Calculated properties

| Compound | Symmetry | Case | Functional | Remark | Result |
|---|---|---|---|---|---|
| In3P2As | No. 44 | (010) surface, d_slab = 12.8 Å | RPBE | - | electron affinity 4.1 eV |
| Na3PN2O6 | Imm2 | - | PBEsol | - | bulk modulus 25 GPa |
| wurtzite AlP | P63mc | (10-10) surface, 6.7 Å film | HSE06@PBE | - | electron affinity 3.6 eV |
| Ge3Si2C3 | No. 156 | neutral Vac_Ge defect (site 2 of 3), supercell size: 32 atoms, reference: pure elements | PBE | - | defect formation energy -2.0 eV |
| Nb3V2CN4 | Amm2 | B substituting for N (site 2 of 4), 25% B | r²SCAN | - | lattice constant a 2.773 Å; lattice constant b 2.913 Å; lattice constant c 26.05 Å; mean distance from the doped site to its 6 nearest neighbours 2.356 Å; change in volume per atom 4.244 % |
| RuCoSi2 | No. 4 | (100) surface, d_slab = 4.6 Å | PBE | - | net moment 0.1 μB/atom |
| PdNiSi | P-62m | Ge substituting for Si (next to 3 Ni and 6 Pd), 16.7% Ge | WC | - | density of states within about 0.4 eV of the Fermi level 0.281 states/eV per atom |
| AlBNP | No. 187 | neutral Vac_P defect, supercell size: 48 atoms, reference: pure elements | LDA | doubtful: it includes the strain energy of another functional's geometry | defect formation energy 6.2 eV |
| Li8Se3SO16 | No. 1 | - | r²SCAN | doubtful | hole mass (harmonic mean over directions) 9.263 m_e |
| thortveitite-type In2Ge2O7 | No. 12 | (110) surface, d_slab = 5.3 Å | MACE-MPA-0 (machine-learned potential) | - | surface energy 0.8 J/m2 |
| Ga2AlN2P | P3m1 | - | PBEsol | - | density of states within about 0.4 eV of the Fermi level 0.068 states/eV per atom |
| SiAs2O7 | P21/c | - | PBE | doubtful: it includes the strain energy of another functional's geometry | energy of formation -1.4 eV/atom |